Computed values

compound, symmetry, case, method, remark, result
vanadium trialuminide, I4/mmm, "aluminum monovacancy, 4d Wyckoff site of Al, TiAl3 structure type, Pearson symbol tI8", r2SCAN + defect scattering theory, "not checked against measurements; only the initial slope, as a whole at.% may add far less; may not be converged with the cell's size; its electronic state is unsure", "orientationally averaged specific residual resistivity (dilute limit) 250 μΩ cm per at.%; specific residual resistivity along the a axis (dilute limit) 226 μΩ cm per at.%; Δρ0,c per at.% in the dilute limit 298 μΩ cm per at.%"
B2 NiAl, Pm-3m, Al on Ni's site, RPBE, not checked against measurements, "Ω_rel 6.9 Å3; strain derivative of the formation energy under tensile biaxial strain in the (001) plane -45 meV/%; strain coefficient of the formation energy for uniaxial stress along [100], tension positive -13 meV/%"
low-density amorphous InGaZnO₄ (5.24 g/cm³), -, "O atom (bonded to 2 Ga and 2 Zn; 2.85 Å from the defect) at an O vacancy holding one H (charge -1; as H on metal; the missing O was bonded to 2 Ga and 1 Zn; nearest metals Ga at 1.8 Å, Zn at 2.0 Å, Ga at 2.8 Å, Zn at 3.1 Å and Zn at 3.6 Å)", r²SCAN, "not checked against measurements; a learned potential made the glass; it may ionize in a larger cell; metals trap two of the electrons, and in HSE06 such forms are almost never as stable as charge +1; without the cell's charged background, about 0.2 eV higher per unit of positive charge; with the core hole its sign may differ", "O 1s binding energy shift without final-state effects, relative to the O average in the defect-free film 0.70 eV; O 1s binding energy shift in the initial-state approximation, relative to the same atom without the defect -0.04 eV"
am-In₂O₃, -, "In atom (with a share of the trapped electrons; neighbours O at 2.01, 2.15 and 2.17 Å; nearest metal In at 2.73 Å; 5.79 Å from the defect) at interstitial H (charge -1; as a hydroxyl; nearest metals In at 2.6 Å, In at 2.7 Å, In at 2.8 Å, In at 2.9 Å and In at 3.0 Å)", LAK on r2SCAN geometries, "such values missed their lab check, which had only other elements; a learned potential made the glass; metals trap two of the electrons, and in HSE06 such forms are almost never as stable as charge +1; includes a lasting rearrangement of the glass; the sign means little, as η is near 1", indium-115 quadrupolar coupling C_Q 347 MHz; quadrupole asymmetry parameter η 0.97
α-quartz silicon(IV) oxide, -, "pair made of an interstitial hydrogen atom and nitrogen substituting for oxygen, lowest-energy configuration for each charge state", HSE06, not checked against measurements, "V_rel (q = 0) 6.2 Å3; formation energy sensitivity to equibiaxial tensile strain in the (001) plane for the defect with charge 0, ∂E_form/∂ε -29 meV/%; strain derivative of the defect formation energy for uniaxial stress along [100] (tensile strain positive), charge state 0, minimum over defect orientations -24 meV/%; dE_f/dε for uniaxial stress ∥ [100] (ε > 0 in tension, q = 0, max. over orientations) -7 meV/%"
Ni₂GeP, Pbcm, "crystal structure from r²SCAN, lattice constants ordered c < b < a", LAK, -, "(ρ₀λ)_a, constant mean free path 12.7 ×10⁻¹⁶ Ω m²; ρ₀λ product along b (constant mean free path approximation) 9.58 ×10⁻¹⁶ Ω m²; ρλ along the c axis at constant λ 9.49 ×10⁻¹⁶ Ω m²; product of bulk resistivity and electron mean free path ρ0λ (constant λ, conductivity averaged over directions) 10.4 ×10⁻¹⁶ Ω m²"
bare (110) face of tungsten, -, "reaction WOCl4 → WOCl3* + Cl* at a full inhibitor layer of butanethiol (bound by BuSH → C4H9* + S* + ½ H2; 2.7 per nm²), lateral cell area 1.48 nm², under 10 Pa of gas", transition-state theory on rev-vdW-DF2//r2SCAN+rVV10, "not checked against measurements; an unconfirmed saddle; each molecule is taken to wait as the bound ion; the adsorbed precursor is ionized, so this holds only at about one per cell; the inhibitors move aside, over an unknown barrier; the top may be a constrained point on the way into the layer; with estimated vibrations", "activation energy of the reaction from the adsorbed state, from the local Arrhenius slope at 400 °C 0.67 eV; log10(k/s⁻¹) from the adsorbed state at 400 °C 7.2; log10(forward TOF / s⁻¹) at 400 °C, without the back reaction 3.5"
m-hafnium(IV) oxide, -, "gold substituting for hafnium, charge 0, spin 1/2, about C1 symmetry, nucleus: Au with 4 O at 1.94 to 2.01 Å, part of the defect, 3.01 Å from the atom with the most spin", HSE06, transition-metal guests' couplings missed their lab check; this charge is never the stable one, isotropic part of the ¹⁹⁷Au hyperfine tensor 1.01 MHz; ¹⁹⁷Au hyperfine anisotropy parameter (A∥ − a_iso)/2 0.48 MHz
cubic boron monoarsenide, F4̄3m, "pair made of an interstitial hydrogen atom and a boron monovacancy, lowest-energy configuration for each charge state", DD-r2SCAN, not checked against measurements, "relaxation volume ΔV_rel of the -1 charge state, Fermi energy at the valence band edge 1.5 Å3; relaxation volume of the defect with charge -1, electron chemical potential at the CBM 2.6 Å3; (dE_f/dε_∥)_min over orientations, (001) biaxial strain, tension positive, q = -1, EF = E_VBM -53 meV/%; largest (most positive) strain derivative of the formation energy among defect orientations, (001) biaxial tension, charge state -1, Fermi level at the valence band maximum 43 meV/%; rate of change of the formation energy with uniaxial-stress tensile strain along [110], q = -1, Fermi energy at the valence band edge, lowest value over orientations -27 meV/%; strain coefficient of the formation energy (tension positive) for uniaxial loading along [110] with free lateral relaxation, most positive over orientations, charge -1, Fermi level at EV 50 meV/%"
asymmetric 54.0° grain boundary (-2 -11 8)/(-4 -1 2) (Σ63) in fcc Rh, -, -, r²SCAN, not checked against measurements, EGB 1.62 J m⁻²
[Cu(NH₃)(OH)(H₂O)₃]+ in water, -, "square pyramidal, doublet", ωB97M-V/SMD//B3LYP-D4 with no outer waters, -, orbital energy of the HOMO -9.982 eV; ε_LUMO (orbital may be diffuse) -0.249 eV; continuum-model energy of solvation -351.9 kJ mol⁻¹; dipole moment in the center-of-mass frame 8.80 D
amorphous Al₂O₃ with 7.2 OH/nm², -, "reaction O-H* + Zr(NMe2)4 → O-Zr(NMe2)3* + HNMe2 (Zr(NMe2)4 = tetrakis(dimethylamido)zirconium), 1.11 nm² of surface per supercell", ωB97M-V//r2SCAN+rVV10, r2SCAN+rVV10 missed its lab check on barriers; crowded by its periodic images; one patch of a glass that a learned potential made; the slab has a lower form, ΔE‡ relative to the separated reactants -2.07 eV